First-principles data

Calculations on monoclinic PdNi3ZrHf2As4 (Cm, monoclinic) with DFT-r2SCAN yield a volume per atom of 17.9 Å³ per atom.
Calculations on the (11-20) surface of CsCaSbBr6 (P312) (3.7 Å film) with DFT-PBEsol yield a valence band maximum below the vacuum level of 6.35 eV.
Calculations on a neutral Ir vacancy in IrPd3Al4 (R3) (32-atom cell) with DFT-r2SCAN yield an average outward movement of the atoms coordinating the defect site of 0.004 Å and a displacement d_max of the most displaced host atom of 0.120 Å.
With DFT-HSE06, we obtain for Pd5Ag4 (I4/mmm) (remark: doubtful: it includes the strain energy of another functional's geometry) an E_form of -0.10 eV per atom.
With vdW-DF3-opt2, we obtain for the (100) surface of Hg3Zn2Te5 (C2) (5.0 Å film) (remark: doubtful: it includes the strain energy of another functional's geometry) an E_surf of 0.39 J m⁻².
Calculations on a sheet of V2Pt3S3Se7 (Cm) (1 layer) with r2SCAN+D3(BJ) (remark: doubtful) yield a valence band maximum below the vacuum level of 5.39 eV.
Calculations on a two-dimensional structure of Mo2SSeTe2 with DFT-PBEsol (remark: doubtful) yield a valence band maximum below the vacuum level of 5.13 eV.
With DFT (LDA), we obtain for orthorhombic tantalum molybdenum tungsten selenide (TaMoW2Se8) (Pmm2, orthorhombic) a calculated bandgap energy of 0.00 eV.